Computed values

PBEsol+DMFT run on orthorhombic Ca6Ni2PdIn3 (Cmmm) finished: largest lasting moment of a d shell in the paramagnet = 0.087 μB, largest instantaneous moment of a d shell = 0.873 μB, mass enhancement of the quasiparticles = 1.089
PBEsol+DMFT run on MnCr2Se4 (P-1), -3% biaxial strain in the (001) plane finished: largest lasting moment of a d shell in the paramagnet = 4.521 μB, largest instantaneous moment of a d shell = 4.579 μB
PBEsol+DMFT run on tetragonal Hf4RhZn (P4/mmm) finished: largest lasting moment of a d shell in the paramagnet = 0.071 μB, largest instantaneous moment of a d shell = 1.221 μB, mass enhancement of the quasiparticles = 1.022
PBEsol+DMFT run on tetragonal Sc3TiAu4 (P4/mmm) finished: largest lasting moment of a d shell in the paramagnet = 0.817 μB, largest instantaneous moment of a d shell = 1.830 μB, mass enhancement of the quasiparticles = 1.367
PBEsol+DMFT run on orthorhombic VWCN (Pmn2_1), in the NbWCN lattice finished: largest lasting moment of a d shell in the paramagnet = 0.039 μB, largest instantaneous moment of a d shell = 1.735 μB, mass enhancement of the quasiparticles = 1.166
PBEsol+DMFT run on cubic LiVOsSi (F-43m) finished: largest lasting moment of a d shell in the paramagnet = 0.000 μB, largest instantaneous moment of a d shell = 1.778 μB
PBEsol+DMFT run on VMoS3Se (P1) finished: largest lasting moment of a d shell in the paramagnet = 0.273 μB, largest instantaneous moment of a d shell = 1.804 μB, mass enhancement of the quasiparticles = 1.220
PBEsol+DMFT run on L12 MnNi3 (Pm-3m), -1% uniaxial strain along [001] finished: largest lasting moment of a d shell in the paramagnet = 3.430 μB, largest instantaneous moment of a d shell = 3.613 μB
PBEsol+DMFT run on orthorhombic Cu2SO (Fmmm) finished: largest lasting moment of a d shell in the paramagnet = 0.028 μB, largest instantaneous moment of a d shell = 0.638 μB, mass enhancement of the quasiparticles = 1.027
PBEsol+DMFT run on monoclinic Sr2RuHgO6 (C2/m) finished: largest lasting moment of a d shell in the paramagnet = 1.669 μB, largest instantaneous moment of a d shell = 2.229 μB
PBEsol+DMFT run on tetragonal Rh2Al3 (I4/mmm) finished: largest lasting moment of a d shell in the paramagnet = 0.077 μB, largest instantaneous moment of a d shell = 1.119 μB, mass enhancement of the quasiparticles = 1.089
PBEsol+DMFT run on trigonal Ta2Nb3CN4 (P3m1) finished: largest lasting moment of a d shell in the paramagnet = 0.083 μB, largest instantaneous moment of a d shell = 1.626 μB, mass enhancement of the quasiparticles = 1.067
PBEsol+DMFT run on trigonal Co2Al2Si (P-3m1), under uniaxial strain of +1% in the [0001] direction finished: largest lasting moment of a d shell in the paramagnet = 0.111 μB, largest instantaneous moment of a d shell = 1.314 μB, mass enhancement of the quasiparticles = 1.266
PBEsol+DMFT run on tetragonal Fe5Al4Si (P4/mmm), under biaxial strain of +1.5% in the (110) plane finished: largest lasting moment of a d shell in the paramagnet = 0.627 μB, largest instantaneous moment of a d shell = 1.739 μB, mass enhancement of the quasiparticles = 1.648
PBEsol+DMFT run on tetragonal SrNiGaGe2 (I4mm) finished: largest lasting moment of a d shell in the paramagnet = 0.025 μB, largest instantaneous moment of a d shell = 0.966 μB, mass enhancement of the quasiparticles = 1.079
PBEsol+DMFT run on trigonal Co2ZnGe2 (P-3m1) finished: largest lasting moment of a d shell in the paramagnet = 0.154 μB, largest instantaneous moment of a d shell = 1.337 μB, mass enhancement of the quasiparticles = 1.353
PBEsol+DMFT run on Sr2FeWO6 (Fm-3m) finished: largest lasting moment of a d shell in the paramagnet = 3.802 μB, largest instantaneous moment of a d shell = 3.842 μB
PBEsol+DMFT run on cubic Sc3NbO (Pm-3m) finished: largest lasting moment of a d shell in the paramagnet = 0.454 μB, largest instantaneous moment of a d shell = 1.882 μB, mass enhancement of the quasiparticles = 1.150
PBEsol+DMFT run on tetragonal LaNiPdAs2 (I-4m2), under biaxial strain of +1% in the (110) plane finished: largest lasting moment of a d shell in the paramagnet = 0.060 μB, largest instantaneous moment of a d shell = 0.973 μB, mass enhancement of the quasiparticles = 1.186
PBEsol+DMFT run on orthorhombic FeAl (Imma), P = 2 GPa finished: largest lasting moment of a d shell in the paramagnet = 1.145 μB, largest instantaneous moment of a d shell = 1.981 μB, mass enhancement of the quasiparticles = 3.084
PBEsol+DMFT run on D03 Fe3Ga (Fm-3m), strained +4.5% in shear between [001] and [110] finished: largest lasting moment of a d shell in the paramagnet = 2.345 μB, largest instantaneous moment of a d shell = 2.626 μB
PBEsol+DMFT run on tetragonal Cd4Co (I4/m) finished: largest lasting moment of a d shell in the paramagnet = 0.425 μB, largest instantaneous moment of a d shell = 1.377 μB, mass enhancement of the quasiparticles = 1.681
PBEsol+DMFT run on orthorhombic CoNi7 (Cmmm) finished: largest lasting moment of a d shell in the paramagnet = 1.424 μB, largest instantaneous moment of a d shell = 1.805 μB, mass enhancement of the quasiparticles = 2.669
PBEsol+DMFT run on hexagonal MoAs (P-6m2) finished: largest lasting moment of a d shell in the paramagnet = 0.093 μB, largest instantaneous moment of a d shell = 1.753 μB, mass enhancement of the quasiparticles = 1.132